- rhombohedral cesium nickel thallium selenide (CsNi₃TlSe₂) [R3̄m, #166]: r²SCAN formation energy -0.43 eV per atom
- orthorhombic Ni₇Ga₅ intermetallic [Immm, #71]: r²SCAN formation energy -0.34 eV per atom
- tetragonal TiGa₂ intermetallic [I4₁/amd, #141]: r2SCAN+rVV10 formation energy -0.51 eV per atom
- triclinic sodium niobium molybdenum oxide (NaNbMoO₆) [P1, #1]: r²SCAN formation energy -2.42 eV per atom
- PaTaMo2 [Fm-3m]: PBEsol formation energy -0.03 eV per atom
- Re2Ga [P63/mmc]: r²SCAN formation energy -0.09 eV per atom
- cubic nickel diphosphide: PBEsol formation energy -0.50 eV per atom [expt.: NiP2 (C2/c): formation enthalpy -40 kcal/mol (298 K)]
- tetragonal bismuth protactinium oxide (BiPaO₄) [P4/mmm, #123]: r²SCAN formation energy -2.83 eV per atom
- monoclinic Ba(ClO₃)₂·H₂O [C2/c, #15]: r²SCAN formation energy -0.92 eV per atom [expt.: formation enthalpy -1066 kJ/mol for Ba(ClO3)2(H2O) (298.15 K)]
- orthorhombic Cs₂PoSeS [Imm2, #44]: PBEsol formation energy -0.87 eV per atom
- monoclinic hafnium tritelluride (HfTe₃) [C2/m, #12]: rev-vdW-DF2 formation energy -0.42 eV per atom
- monoclinic Ge₂Te₃I₄ [C2/m, #12]: r2SCAN+D4 formation energy -0.13 eV per atom